Relaxed structures from a DFT study of W substituting for Al at the coincidence interface of Al-terminated θ-CuAl2(001) with Ti(0001)

They can include metastable forms and reference structures, such as a clean host or a free molecule. Learned potentials proposed many of the starting structures, and made any amorphous part.

A periodic cell (Al59Cu30Ti60W, net moment 2.4 μB), relaxed in r2SCAN with the first 33 atoms held:
150
Lattice="6.0007 6.0007 0 -12.0015 6.0007 0 -1.7239 -0.3663 21.6312" pbc="T T T"
Cu -4.832 5.656 0.276
Al -7.832 8.625 0.277
Al -4.163 10.399 0.41
Al -1.536 2.36 0.466
Ti 0.922 6.165 18.392
Ti -7.492 8.605 18.368
Ti -3.84 4.972 18.502
Ti -0.301 1.353 18.566
Ti -6.139 2.636 18.611
Ti 3.599 5.186 18.623
Ti -8.747 3.722 18.656
Ti -0.957 4.064 18.813
Ti -9.323 6.45 18.86
Ti -4.796 7.582 18.874
Ti 1.766 3.114 19.14
Ti -6.548 5.341 19.232
Ti -2.065 6.854 19.246
Ti -3.009 1.9 19.301
Ti -5.499 10.45 19.293
Cu -2.578 4.207 20.701
Cu 0.561 7.338 20.675
Cu -8.02 9.751 20.707
Al -4.906 3.702 20.839
Cu -11.01 6.674 20.825
Al 1.985 5.353 20.946
Al -6.831 7.6 20.859
Al -1.377 0.163 21.082
Al -0.518 2.738 21.098
Al -9.131 5.097 21.092
Al -7.426 2.849 21.201
Al -4.099 6.186 21.247
Cu -3.94 8.69 21.194
Al -0.828 5.589 21.53
Cu -3.816 7.794 1.306
Cu -6.87 10.838 1.307
Cu -0.988 4.808 1.39
Cu 2.066 7.718 1.388
Cu -10.017 7.767 1.389
Cu -6.721 4.5 1.48
Al -7.886 6.669 2.379
Al -5.966 8.67 2.453
Al 0.054 2.751 2.646
Al -2.975 3.772 2.59
Al 3.034 3.813 2.577
Al 1.088 5.719 2.648
Al 4.13 6.746 2.64
Al -1.934 6.78 2.59
Al -2.83 9.725 2.61
Al -10.823 5.681 2.672
Al -4.88 5.75 2.722
Al 0.05 8.587 2.715
Cu -6.882 10.705 3.727
Cu -3.887 1.736 3.794
Cu -6.921 4.768 3.835
Cu -0.946 4.759 3.78
Cu -9.886 7.731 3.766
Cu -3.95 7.802 3.758
Al -7.869 8.721 4.95
Al 0.057 0.757 4.976
Al -1.837 2.687 4.958
Al -4.864 3.802 4.991
Al 1.137 3.819 4.964
Al -8.945 5.715 5.003
Al -3.007 5.742 4.951
Al 3.067 5.663 4.967
Al -5.979 6.847 4.998
Al 0.025 6.825 4.979
Al -1.89 8.719 5.016
Al -4.881 9.793 4.987
Cu -0.958 4.785 6.149
Cu -3.888 1.731 6.167
Cu -6.895 4.77 6.229
Cu -9.915 7.769 6.166
Cu -3.928 7.792 6.19
Cu -6.885 10.733 6.179
Al -1.843 0.706 7.323
Al -0.019 2.727 7.268
Al -3.055 3.846 7.282
Al 1.177 5.615 7.275
Al -10.861 5.694 7.332
Al -7.752 6.929 7.31
Al -1.916 6.852 7.301
Al -5.901 2.69 7.361
Al 3.164 3.75 7.364
Al -4.924 5.835 7.361
Al -2.936 9.807 7.352
Al -5.785 8.886 7.614
Cu -1.047 4.895 8.538
Cu -3.781 1.665 8.551
Cu -9.957 7.754 8.58
Cu -6.878 4.7 8.675
Cu -3.862 7.812 8.755
Cu -6.819 10.764 8.841
Al -0.2 1.092 9.496
Al -3.46 5.577 9.647
Al -1.564 8.404 9.57
Al 0.692 3.653 9.742
Al 2.971 5.336 9.663
W -4.277 10.309 9.662
Al -2.184 3.138 9.78
Al -8.565 6.125 9.846
Al 0.498 6.477 9.751
Al -5.941 6.797 9.83
Al -8.004 8.732 9.803
Al -5.034 3.297 9.97
Ti -3.364 1.32 11.448
Ti -1.43 5.485 11.358
Ti -10.258 7.762 11.44
Ti -5.782 9.174 11.395
Ti -7.093 4.436 11.516
Ti -3.24 8.127 11.572
Ti -12.738 5.743 11.664
Ti 1.277 4.954 11.945
Ti -7.472 7.221 12.044
Ti -0.837 2.541 12.088
Ti -3.481 3.945 12.077
Ti -0.12 7.663 12.113
Ti -9.71 4.973 12.164
Ti -4.876 6.113 12.36
Ti -8.367 9.707 12.392
Ti -2.149 6.977 13.932
Ti -5.622 3.407 14.026
Ti -0.974 4.526 14.013
Ti 3.802 5.775 14.037
Ti -3.155 2.256 14.115
Ti 1.503 3.355 14.104
Ti -9.363 6.907 14.062
Ti -4.596 8.153 14.062
Ti -5.769 10.587 14.052
Ti -8.376 3.581 14.248
Ti -6.87 5.734 14.203
Ti 1.153 6.099 14.366
Ti -0.011 1.21 14.462
Ti -7.197 8.363 14.61
Ti -3.595 4.892 14.691
Ti -0.305 7.553 16.018
Ti -8.678 9.954 16.142
Ti -9.853 5.072 16.202
Ti -1.45 2.749 16.33
Ti -5.094 6.37 16.346
Ti -3.035 0.614 16.519
Ti -6.669 4.16 16.574
Ti 0.721 4.244 16.608
Ti -1.746 5.417 16.633
Ti -10.213 7.732 16.619
Ti -5.393 9.014 16.631
Ti -4.158 3.012 16.688
Ti -12.51 5.428 16.667
Ti -7.726 6.584 16.678
Ti -2.913 7.879 16.677

A periodic cell (Al59Cu30Ti60W, net moment 0.2 μB), relaxed in r2SCAN with the first 33 atoms held:
150
Lattice="6.0007 6.0007 0 -12.0015 6.0007 0 -1.7239 -0.3663 21.6312" pbc="T T T"
Cu -4.832 5.656 0.276
Al -7.832 8.625 0.277
Al -4.163 10.399 0.41
Al -1.536 2.36 0.466
Ti 0.922 6.165 18.392
Ti -7.492 8.605 18.368
Ti -3.84 4.972 18.502
Ti -0.301 1.353 18.566
Ti -6.139 2.636 18.611
Ti 3.599 5.186 18.623
Ti -8.747 3.722 18.656
Ti -0.957 4.064 18.813
Ti -9.323 6.45 18.86
Ti -4.796 7.582 18.874
Ti 1.766 3.114 19.14
Ti -6.548 5.341 19.232
Ti -2.065 6.854 19.246
Ti -3.009 1.9 19.301
Ti -5.499 10.45 19.293
Cu -2.578 4.207 20.701
Cu 0.561 7.338 20.675
Cu -8.02 9.751 20.707
Al -4.906 3.702 20.839
Cu -11.01 6.674 20.825
Al 1.985 5.353 20.946
Al -6.831 7.6 20.859
Al -1.377 0.163 21.082
Al -0.518 2.738 21.098
Al -9.131 5.097 21.092
Al -7.426 2.849 21.201
Al -4.099 6.186 21.247
Cu -3.94 8.69 21.194
Al -0.828 5.589 21.53
Cu -3.811 7.801 1.316
Cu -6.855 10.841 1.303
Cu -0.977 4.812 1.38
Cu 2.055 7.747 1.376
Cu -9.998 7.779 1.388
Cu -6.716 4.511 1.495
Al -7.866 6.665 2.378
Al -5.955 8.67 2.466
Al 0.063 2.753 2.63
Al -2.988 3.804 2.57
Al 3.048 3.831 2.563
Al 1.104 5.73 2.636
Al -1.932 6.784 2.58
Al 4.135 6.755 2.617
Al -2.819 9.739 2.618
Al -10.802 5.7 2.658
Al -4.878 5.781 2.726
Al 0.049 8.596 2.727
Cu -6.859 10.725 3.717
Cu -3.875 1.755 3.769
Cu -0.935 4.77 3.752
Cu -9.87 7.745 3.763
Cu -3.919 7.819 3.788
Cu -6.899 4.763 3.866
Al 0.077 0.789 4.948
Al -1.831 2.708 4.917
Al 1.147 3.833 4.948
Al -3.001 5.743 4.947
Al 3.062 5.667 4.928
Al -7.857 8.727 4.928
Al -4.845 3.79 5.008
Al -8.913 5.733 5.009
Al 0.055 6.822 4.971
Al -5.973 6.852 5.015
Al -4.833 9.827 4.976
Al -1.849 8.715 5.05
Cu -3.859 1.725 6.148
Cu -0.947 4.784 6.113
Cu -6.849 10.737 6.141
Cu -9.895 7.762 6.163
Cu -3.912 7.823 6.212
Cu -6.876 4.747 6.261
Al -1.766 0.779 7.151
Al 0.028 2.778 7.242
Al 3.16 3.734 7.31
Al -3.029 3.868 7.255
Al 1.18 5.623 7.293
Al -1.868 6.878 7.278
Al -5.818 2.653 7.412
Al -10.861 5.771 7.412
Al -4.922 5.847 7.368
Al -7.843 6.828 7.384
Al -5.93 8.757 7.427
Al -2.877 9.818 7.496
Cu -3.597 1.715 8.525
Cu -1.114 4.932 8.482
Cu -10.002 7.858 8.619
Cu -6.887 10.819 8.641
Cu -6.801 4.715 8.725
Cu -3.873 7.842 8.706
Al -0.46 1.206 9.483
Al 2.941 5.309 9.629
Al -1.473 8.315 9.588
Al -3.517 5.64 9.706
Al -8.898 5.816 9.695
Al -4.792 9.98 9.698
Al -2.22 3.277 9.819
Al 0.587 3.732 9.757
W 0.547 6.504 9.762
Al -5.976 6.865 9.841
Al -7.941 8.781 9.814
Al -4.983 3.267 9.967
Ti -1.352 5.489 11.292
Ti -3.318 1.33 11.391
Ti -10.359 7.737 11.383
Ti -7.085 4.358 11.516
Ti -3.246 8.142 11.539
Ti -6.771 11.566 11.532
Ti 1.297 5.001 11.912
Ti -7.845 6.98 11.904
Ti -5.968 8.871 11.899
Ti -0.039 7.71 12.02
Ti -0.858 2.521 12.07
Ti -3.485 3.998 12.118
Ti -9.836 4.893 12.157
Ti -4.886 6.167 12.389
Ti -8.488 9.604 12.402
Ti -2.098 6.99 13.888
Ti -5.627 3.428 14.034
Ti -1.009 4.521 13.996
Ti 3.766 5.736 13.987
Ti -3.164 2.251 14.091
Ti 1.431 3.336 14.113
Ti -9.454 6.88 14.068
Ti -5.772 10.59 14.083
Ti -8.359 3.635 14.183
Ti -6.88 5.784 14.16
Ti -4.514 8.143 14.174
Ti 1.134 6.091 14.385
Ti -0.094 1.205 14.458
Ti -7.2 8.364 14.539
Ti -3.609 4.919 14.72
Ti -0.304 7.562 16.034
Ti -8.694 9.944 16.108
Ti -9.857 5.049 16.209
Ti -1.473 2.757 16.347
Ti -5.122 6.359 16.374
Ti -3.039 0.605 16.495
Ti -6.691 4.169 16.564
Ti 0.711 4.238 16.613
Ti -1.748 5.432 16.633
Ti -7.746 6.603 16.644
Ti -10.242 7.725 16.623
Ti -4.17 3.014 16.688
Ti -12.521 5.424 16.668
Ti -2.923 7.9 16.676
Ti -5.419 9.007 16.657

A periodic cell (Al59Cu30Ti60W, net moment 1.5 μB), relaxed in r2SCAN with the first 33 atoms held:
150
Lattice="6.0007 6.0007 0 -12.0015 6.0007 0 -1.7239 -0.3663 21.6312" pbc="T T T"
Cu -4.832 5.656 0.276
Al -7.832 8.625 0.277
Al -4.163 10.399 0.41
Al -1.536 2.36 0.466
Ti 0.922 6.165 18.392
Ti -7.492 8.605 18.368
Ti -3.84 4.972 18.502
Ti -0.301 1.353 18.566
Ti -6.139 2.636 18.611
Ti 3.599 5.186 18.623
Ti -8.747 3.722 18.656
Ti -0.957 4.064 18.813
Ti -9.323 6.45 18.86
Ti -4.796 7.582 18.874
Ti 1.766 3.114 19.14
Ti -6.548 5.341 19.232
Ti -2.065 6.854 19.246
Ti -3.009 1.9 19.301
Ti -5.499 10.45 19.293
Cu -2.578 4.207 20.701
Cu 0.561 7.338 20.675
Cu -8.02 9.751 20.707
Al -4.906 3.702 20.839
Cu -11.01 6.674 20.825
Al 1.985 5.353 20.946
Al -6.831 7.6 20.859
Al -1.377 0.163 21.082
Al -0.518 2.738 21.098
Al -9.131 5.097 21.092
Al -7.426 2.849 21.201
Al -4.099 6.186 21.247
Cu -3.94 8.69 21.194
Al -0.828 5.589 21.53
Cu -3.806 7.78 1.302
Cu -6.855 10.836 1.302
Cu -0.963 4.803 1.394
Cu 2.081 7.711 1.388
Cu -10.006 7.754 1.388
Cu -6.703 4.501 1.481
Al -7.865 6.656 2.375
Al -5.951 8.653 2.441
Al 0.072 2.75 2.643
Al -2.945 3.758 2.604
Al 3.048 3.796 2.575
Al 1.108 5.71 2.65
Al 4.151 6.739 2.634
Al -1.916 6.773 2.582
Al -2.797 9.706 2.587
Al -10.792 5.662 2.68
Al -4.844 5.724 2.723
Al 0.072 8.583 2.712
Cu -6.865 10.688 3.711
Cu -3.865 1.723 3.793
Cu -6.893 4.745 3.841
Cu -0.917 4.756 3.787
Cu -9.88 7.718 3.768
Cu -3.925 7.794 3.756
Al 3.063 5.632 4.934
Al -2.986 5.728 4.936
Al -7.863 8.671 4.931
Al 0.063 0.749 4.963
Al -1.808 2.686 4.965
Al -4.833 3.783 4.988
Al 1.134 3.786 4.992
Al -8.919 5.709 4.995
Al -5.961 6.815 4.986
Al 0.067 6.815 4.99
Al -1.862 8.712 5.002
Al -4.842 9.802 4.961
Cu -6.872 10.665 6.129
Cu -3.845 1.726 6.179
Cu -6.884 4.736 6.239
Cu -0.919 4.778 6.173
Cu -9.92 7.732 6.175
Cu -3.926 7.812 6.179
Al -1.787 0.659 7.187
Al -1.866 6.913 7.181
Al -0.029 2.717 7.32
Al 3.136 3.688 7.347
Al -2.994 3.874 7.273
Al 1.242 5.627 7.281
Al -5.8 2.671 7.368
Al -4.908 5.811 7.35
Al -7.874 6.787 7.368
Al -5.941 8.691 7.407
Al -2.946 9.871 7.435
Al -11.025 5.837 7.52
Cu -3.518 1.66 8.603
Cu -0.989 5.069 8.56
Cu -10.027 7.774 8.637
Cu -6.769 4.619 8.692
Cu -3.857 7.822 8.659
Cu -6.857 10.645 8.67
W -0.646 1.257 9.53
Al -1.443 8.197 9.557
Al 3.103 5.346 9.697
Al -8.793 5.729 9.693
Al -3.439 5.663 9.675
Al -4.714 9.964 9.667
Al 0.667 3.659 9.847
Al 0.67 6.489 9.783
Al -5.959 6.774 9.823
Al -7.975 8.628 9.752
Al -2.169 3.354 9.855
Al -4.924 3.271 9.962
Ti -10.428 7.497 11.311
Ti -3.177 1.341 11.439
Ti -1.379 5.598 11.376
Ti -6.632 11.62 11.436
Ti -7.001 4.296 11.514
Ti -3.245 8.089 11.506
Ti -5.986 8.888 11.815
Ti -7.813 6.939 11.898
Ti 1.263 5.077 12.016
Ti -0.813 2.69 12.091
Ti -3.464 4.009 12.131
Ti -9.742 4.791 12.149
Ti 0.01 7.7 12.143
Ti -8.584 9.568 12.29
Ti -4.893 6.148 12.368
Ti 3.766 5.691 13.949
Ti -2.104 7.026 13.919
Ti -9.488 6.859 14.021
Ti -5.75 10.584 14.047
Ti -3.142 2.262 14.122
Ti 1.406 3.334 14.124
Ti -5.599 3.45 14.075
Ti -0.995 4.581 14.052
Ti -4.542 8.153 14.133
Ti -8.341 3.626 14.24
Ti -6.884 5.782 14.16
Ti -0.127 1.201 14.423
Ti 1.165 6.114 14.439
Ti -7.245 8.38 14.462
Ti -3.589 4.937 14.727
Ti -0.309 7.581 16.04
Ti -8.691 9.942 16.102
Ti -9.862 5.053 16.214
Ti -1.457 2.77 16.35
Ti -5.123 6.364 16.368
Ti -3.015 0.606 16.496
Ti -6.685 4.185 16.583
Ti 0.723 4.243 16.63
Ti -12.517 5.426 16.65
Ti -7.753 6.621 16.625
Ti -10.252 7.723 16.6
Ti -5.44 9.005 16.627
Ti -4.159 3.019 16.702
Ti -1.744 5.444 16.663
Ti -2.935 7.902 16.676

A periodic cell (Al59Cu30Ti60W, net moment 0.5 μB), relaxed in r2SCAN with the first 33 atoms held:
150
Lattice="6.0007 6.0007 0 -12.0015 6.0007 0 -1.7239 -0.3663 21.6312" pbc="T T T"
Cu -4.832 5.656 0.276
Al -7.832 8.625 0.277
Al -4.163 10.399 0.41
Al -1.536 2.36 0.466
Ti 0.922 6.165 18.392
Ti -7.492 8.605 18.368
Ti -3.84 4.972 18.502
Ti -0.301 1.353 18.566
Ti -6.139 2.636 18.611
Ti 3.599 5.186 18.623
Ti -8.747 3.722 18.656
Ti -0.957 4.064 18.813
Ti -9.323 6.45 18.86
Ti -4.796 7.582 18.874
Ti 1.766 3.114 19.14
Ti -6.548 5.341 19.232
Ti -2.065 6.854 19.246
Ti -3.009 1.9 19.301
Ti -5.499 10.45 19.293
Cu -2.578 4.207 20.701
Cu 0.561 7.338 20.675
Cu -8.02 9.751 20.707
Al -4.906 3.702 20.839
Cu -11.01 6.674 20.825
Al 1.985 5.353 20.946
Al -6.831 7.6 20.859
Al -1.377 0.163 21.082
Al -0.518 2.738 21.098
Al -9.131 5.097 21.092
Al -7.426 2.849 21.201
Al -4.099 6.186 21.247
Cu -3.94 8.69 21.194
Al -0.828 5.589 21.53
Cu -3.815 7.809 1.304
Cu -6.871 10.866 1.297
Cu -1.018 4.839 1.387
Cu 2.056 7.748 1.385
Cu -10.012 7.785 1.394
Cu -6.715 4.52 1.481
Al -7.885 6.687 2.378
Al -5.971 8.698 2.437
Al 0.05 2.78 2.633
Al -3.006 3.807 2.59
Al 3.026 3.838 2.565
Al 1.076 5.749 2.645
Al -1.94 6.816 2.601
Al 4.119 6.78 2.635
Al -2.809 9.741 2.592
Al -10.809 5.699 2.664
Al -4.887 5.795 2.722
Al 0.052 8.621 2.726
Cu -6.89 10.741 3.708
Cu -3.897 1.768 3.794
Cu -6.921 4.79 3.843
Cu -0.96 4.781 3.77
Cu -9.899 7.761 3.774
Cu -3.955 7.85 3.757
Al 0.034 0.81 4.949
Al 3.029 5.681 4.924
Al -3.025 5.781 4.936
Al -7.874 8.726 4.927
Al -1.879 2.738 4.977
Al -4.861 3.827 5.008
Al 1.112 3.839 4.96
Al -8.927 5.747 5.009
Al 0.01 6.835 4.978
Al -5.996 6.855 5.001
Al -1.897 8.74 5.037
Al -4.873 9.864 4.95
Cu -0.988 4.804 6.142
Cu -6.898 10.751 6.133
Cu -3.915 1.76 6.189
Cu -6.898 4.759 6.247
Cu -9.933 7.776 6.178
Cu -3.967 7.874 6.171
Al -1.8 0.781 7.161
Al -0.008 2.794 7.277
Al 3.135 3.736 7.327
Al -3.123 3.907 7.343
Al 1.154 5.602 7.252
Al 0.006 8.574 7.31
Al -10.865 5.747 7.369
Al -4.945 5.91 7.351
Al -7.86 6.833 7.374
Al -2.114 6.75 7.361
Al -5.954 8.788 7.405
Al -2.854 9.828 7.508
Cu -3.674 1.502 8.554
Cu -1.058 4.923 8.55
Cu -10.008 7.803 8.625
Cu -6.891 10.807 8.646
Cu -6.682 4.651 8.729
Cu -3.915 7.928 8.693
Al -0.473 1.162 9.495
Al -1.477 8.156 9.568
Al 2.942 5.161 9.69
W -3.668 5.462 9.658
Al -8.77 5.788 9.724
Al -4.771 10.066 9.687
Al -2.249 3.182 9.827
Al 0.579 3.605 9.81
Al 0.572 6.383 9.779
Al -7.912 8.663 9.782
Al -4.952 3.113 9.913
Al -5.917 6.842 9.885
Ti -1.643 5.576 11.239
Ti -10.338 7.649 11.401
Ti -3.304 8.136 11.445
Ti -3.246 1.158 11.463
Ti -6.922 4.309 11.474
Ti -6.713 11.563 11.57
Ti -5.973 8.938 11.888
Ti 1.14 4.945 12
Ti -7.779 6.967 11.951
Ti -0.881 2.461 12.082
Ti -3.569 3.821 12.099
Ti -0.014 7.618 12.118
Ti -9.764 4.864 12.154
Ti -4.722 6.089 12.252
Ti -8.526 9.621 12.35
Ti -2.106 7.022 13.88
Ti -0.998 4.536 13.964
Ti 3.79 5.712 13.988
Ti -3.163 2.227 14.131
Ti 1.434 3.306 14.115
Ti -5.622 3.422 14.05
Ti -6.801 5.79 14.126
Ti -9.424 6.847 14.075
Ti -4.519 8.122 14.112
Ti -5.73 10.579 14.097
Ti -8.329 3.651 14.191
Ti 1.174 6.051 14.44
Ti -0.069 1.18 14.473
Ti -7.214 8.378 14.522
Ti -3.563 4.887 14.699
Ti -0.305 7.562 16.029
Ti -8.691 9.933 16.113
Ti -9.842 5.037 16.226
Ti -1.458 2.761 16.332
Ti -5.089 6.344 16.365
Ti -3.017 0.601 16.513
Ti -6.677 4.169 16.558
Ti 0.722 4.22 16.628
Ti -1.737 5.429 16.636
Ti -7.724 6.599 16.638
Ti -10.227 7.709 16.62
Ti -5.413 8.986 16.635
Ti -4.16 3.003 16.704
Ti -12.507 5.408 16.676
Ti -2.914 7.894 16.66

A periodic cell (Al59Cu30Ti60W, net moment 0.2 μB), relaxed in r2SCAN with the first 33 atoms held:
150
Lattice="6.0007 6.0007 0 -12.0015 6.0007 0 -1.7239 -0.3663 21.6312" pbc="T T T"
Cu -4.832 5.656 0.276
Al -7.832 8.625 0.277
Al -4.163 10.399 0.41
Al -1.536 2.36 0.466
Ti 0.922 6.165 18.392
Ti -7.492 8.605 18.368
Ti -3.84 4.972 18.502
Ti -0.301 1.353 18.566
Ti -6.139 2.636 18.611
Ti 3.599 5.186 18.623
Ti -8.747 3.722 18.656
Ti -0.957 4.064 18.813
Ti -9.323 6.45 18.86
Ti -4.796 7.582 18.874
Ti 1.766 3.114 19.14
Ti -6.548 5.341 19.232
Ti -2.065 6.854 19.246
Ti -3.009 1.9 19.301
Ti -5.499 10.45 19.293
Cu -2.578 4.207 20.701
Cu 0.561 7.338 20.675
Cu -8.02 9.751 20.707
Al -4.906 3.702 20.839
Cu -11.01 6.674 20.825
Al 1.985 5.353 20.946
Al -6.831 7.6 20.859
Al -1.377 0.163 21.082
Al -0.518 2.738 21.098
Al -9.131 5.097 21.092
Al -7.426 2.849 21.201
Al -4.099 6.186 21.247
Cu -3.94 8.69 21.194
Al -0.828 5.589 21.53
Cu -3.781 7.769 1.298
Cu -6.814 10.802 1.325
Cu -0.882 4.743 1.39
Cu 2.176 7.59 1.392
Cu -9.966 7.733 1.408
Cu -6.683 4.486 1.474
Al -7.827 6.637 2.391
Al -1.863 6.74 2.545
Al -5.906 8.626 2.452
Al 0.13 2.701 2.647
Al -2.903 3.709 2.582
Al 3.133 3.723 2.636
Al 1.186 5.631 2.65
Al -2.764 9.692 2.574
Al -10.759 5.642 2.696
Al -4.795 5.694 2.715
Al 4.23 6.7 2.657
Al 0.134 8.549 2.672
Cu -3.857 7.763 3.744
Cu -6.844 4.721 3.827
Cu -0.874 4.715 3.757
Cu -9.815 7.661 3.813
Cu 2.187 7.68 3.776
Cu -6.798 10.643 3.762
Al -1.765 2.636 4.941
Al 3.122 5.582 4.936
Al -2.924 5.689 4.932
Al 0.134 0.687 5.013
Al -4.782 3.743 4.971
Al 1.205 3.746 4.972
Al -8.85 5.657 5.04
Al -5.885 6.782 4.979
Al 0.126 6.765 4.951
Al -7.789 8.626 5.005
Al -1.774 8.67 4.974
Al -4.775 9.756 4.99
Cu -0.878 4.733 6.11
Cu -3.803 1.683 6.154
Cu -6.81 4.698 6.217
Cu -9.843 7.672 6.234
Cu -3.793 7.75 6.152
Cu -6.811 10.627 6.219
Al -1.768 0.635 7.183
Al -2.995 3.848 7.243
Al -1.731 6.843 7.227
Al 0.021 2.704 7.25
Al 1.252 5.591 7.25
Al -4.89 5.854 7.344
Al -5.758 2.668 7.353
Al 3.127 3.696 7.381
Al -7.722 6.776 7.415
Al -5.778 8.658 7.395
Al -2.744 9.728 7.432
Al -10.81 5.595 7.471
Cu -0.953 4.877 8.482
Cu -3.584 1.577 8.563
Cu -10.124 7.686 8.637
Cu -3.646 7.686 8.642
Cu -6.632 4.655 8.721
Cu -6.787 10.574 8.818
Al -0.633 1.193 9.511
Al -1.466 8.331 9.611
Al 3.056 5.292 9.731
Al -8.708 5.833 9.736
Al 0.561 6.433 9.729
W -6.079 7.178 9.726
Al -4.553 9.806 9.652
Al -2.31 3.363 9.821
Al 0.706 3.622 9.755
Al -8.223 8.668 9.848
Al -4.05 5.541 9.873
Al -4.967 3.052 10.003
Ti -1.617 5.65 11.207
Ti -10.446 7.63 11.445
Ti -3.29 1.284 11.469
Ti -6.896 4.458 11.473
Ti -3.36 8.078 11.486
Ti -12.648 5.741 11.703
Ti -6.038 9.042 11.735
Ti -7.808 7.024 11.939
Ti 1.063 5.003 11.98
Ti -0.915 2.632 12.074
Ti -3.568 3.998 12.123
Ti -0.072 7.63 12.114
Ti -9.735 4.827 12.165
Ti -5.063 6.287 12.297
Ti -8.617 9.713 12.363
Ti -2.153 7.026 13.885
Ti -5.648 3.44 14.03
Ti -1.029 4.601 13.972
Ti 3.766 5.75 14.009
Ti -3.181 2.293 14.13
Ti 1.392 3.345 14.13
Ti -9.494 6.863 14.061
Ti -4.565 8.181 14.139
Ti -5.754 10.608 14.103
Ti -6.917 5.774 14.19
Ti -8.364 3.622 14.257
Ti 1.163 6.099 14.421
Ti -0.122 1.23 14.461
Ti -7.245 8.383 14.476
Ti -3.63 4.947 14.699
Ti -0.332 7.58 16.024
Ti -8.706 9.951 16.111
Ti -9.861 5.057 16.243
Ti -1.479 2.781 16.349
Ti -5.133 6.372 16.37
Ti -3.036 0.625 16.516
Ti -6.693 4.183 16.579
Ti 0.705 4.247 16.624
Ti -1.761 5.441 16.635
Ti -7.754 6.625 16.646
Ti -10.256 7.731 16.617
Ti -5.442 9.01 16.639
Ti -4.181 3.028 16.689
Ti -12.525 5.435 16.67
Ti -2.941 7.893 16.674

A periodic cell (Al59Cu30Ti60W, net moment 0.4 μB), relaxed in r2SCAN with the first 33 atoms held:
150
Lattice="6.0007 6.0007 0 -12.0015 6.0007 0 -1.7239 -0.3663 21.6312" pbc="T T T"
Cu -4.832 5.656 0.276
Al -7.832 8.625 0.277
Al -4.163 10.399 0.41
Al -1.536 2.36 0.466
Ti 0.922 6.165 18.392
Ti -7.492 8.605 18.368
Ti -3.84 4.972 18.502
Ti -0.301 1.353 18.566
Ti -6.139 2.636 18.611
Ti 3.599 5.186 18.623
Ti -8.747 3.722 18.656
Ti -0.957 4.064 18.813
Ti -9.323 6.45 18.86
Ti -4.796 7.582 18.874
Ti 1.766 3.114 19.14
Ti -6.548 5.341 19.232
Ti -2.065 6.854 19.246
Ti -3.009 1.9 19.301
Ti -5.499 10.45 19.293
Cu -2.578 4.207 20.701
Cu 0.561 7.338 20.675
Cu -8.02 9.751 20.707
Al -4.906 3.702 20.839
Cu -11.01 6.674 20.825
Al 1.985 5.353 20.946
Al -6.831 7.6 20.859
Al -1.377 0.163 21.082
Al -0.518 2.738 21.098
Al -9.131 5.097 21.092
Al -7.426 2.849 21.201
Al -4.099 6.186 21.247
Cu -3.94 8.69 21.194
Al -0.828 5.589 21.53
Cu -3.835 7.807 1.315
Cu -6.856 10.828 1.315
Cu -0.982 4.816 1.389
Cu 2.061 7.735 1.382
Cu -10.011 7.779 1.388
Cu -6.717 4.51 1.48
Al -7.904 6.664 2.397
Al -5.987 8.664 2.476
Al 0.05 2.756 2.634
Al -2.995 3.812 2.584
Al 3.065 3.803 2.599
Al 1.112 5.717 2.647
Al 4.131 6.732 2.619
Al -1.964 6.782 2.58
Al -2.823 9.729 2.604
Al -10.799 5.692 2.68
Al -4.901 5.786 2.735
Al 0.038 8.577 2.699
Cu -6.854 10.694 3.745
Cu -3.872 1.751 3.775
Cu -6.914 4.758 3.833
Cu -0.941 4.782 3.766
Cu -9.894 7.751 3.767
Cu -3.974 7.831 3.785
Al -1.836 2.725 4.942
Al 1.122 3.851 4.941
Al 3.086 5.657 4.937
Al -3.024 5.772 4.938
Al 0.072 0.805 4.955
Al -4.833 3.79 4.958
Al -6.01 6.834 5.044
Al 0.054 6.836 4.966
Al -7.867 8.69 4.997
Al -1.86 8.74 5.005
Al -4.78 9.897 4.993
Al -8.847 5.818 5.104
Cu -0.973 4.834 6.135
Cu -3.846 1.717 6.153
Cu -6.794 4.702 6.232
Cu -9.964 7.859 6.179
Cu -3.892 7.894 6.199
Cu -6.801 10.782 6.164
Al -1.773 0.773 7.181
Al -1.886 6.924 7.202
Al -0.045 2.838 7.282
Al -3.079 3.904 7.259
Al 1.232 5.596 7.252
Al -5.813 2.639 7.351
Al -10.757 5.813 7.396
Al -4.979 5.965 7.382
W -7.777 6.883 7.44
Al -5.936 8.752 7.427
Al -8.732 9.695 7.365
Al -2.818 9.926 7.449
Cu -3.648 1.635 8.546
Cu -1.064 5.025 8.524
Cu -10.082 7.902 8.645
Cu -6.716 4.608 8.73
Cu -3.806 7.905 8.692
Cu -6.791 10.85 8.683
Al -0.479 1.223 9.505
Al -3.512 5.654 9.65
Al -1.435 8.205 9.565
Al 3.013 5.23 9.66
Al -8.799 5.842 9.675
Al -7.918 8.638 9.717
Al -4.689 10.026 9.665
Al -2.213 3.282 9.789
Al 0.587 3.705 9.821
Al 0.617 6.453 9.762
Al -6.011 6.828 9.768
Al -4.955 3.23 9.972
Ti -1.441 5.553 11.324
Ti -3.221 1.281 11.408
Ti -10.372 7.691 11.434
Ti -7.029 4.282 11.544
Ti -3.248 8.117 11.494
Ti -6.674 11.614 11.576
Ti -5.934 8.934 11.821
Ti -7.773 6.973 11.948
Ti 1.251 5.035 12.004
Ti -0.871 2.575 12.078
Ti -3.473 3.947 12.103
Ti -9.758 4.864 12.132
Ti 0.014 7.636 12.138
Ti -4.901 6.124 12.298
Ti -8.491 9.622 12.284
Ti -2.095 7.008 13.895
Ti -0.974 4.553 14.002
Ti 3.791 5.712 13.973
Ti -3.149 2.245 14.108
Ti 1.463 3.326 14.095
Ti -5.604 3.427 14.052
Ti -9.439 6.847 14.057
Ti -4.536 8.119 14.115
Ti -5.727 10.582 14.075
Ti -8.351 3.625 14.207
Ti -6.847 5.771 14.16
Ti -0.076 1.2 14.442
Ti 1.175 6.085 14.448
Ti -7.22 8.381 14.483
Ti -3.579 4.92 14.69
Ti -0.304 7.568 16.033
Ti -8.679 9.941 16.112
Ti -9.844 5.043 16.229
Ti -1.45 2.762 16.334
Ti -5.101 6.346 16.374
Ti -3.01 0.607 16.506
Ti -6.683 4.171 16.569
Ti 0.728 4.23 16.622
Ti -1.739 5.43 16.638
Ti -7.731 6.612 16.637
Ti -10.232 7.719 16.608
Ti -5.424 8.991 16.626
Ti -4.156 3.013 16.691
Ti -12.505 5.42 16.662
Ti -2.921 7.896 16.666
